Simulation summary

## VFeCoNi [Pmmm]
r2SCAN results
remark: doubtful
density of states within about 0.2 eV of the Fermi level: 0.441 states/eV per atom
mean Fermi velocity: 3.472 10⁵ m/s
spin polarisation near the Fermi level: -87.87 %
largest spin moment on one atom: 2.535 μB
orbital moment of the most magnetic element: 0.048 μB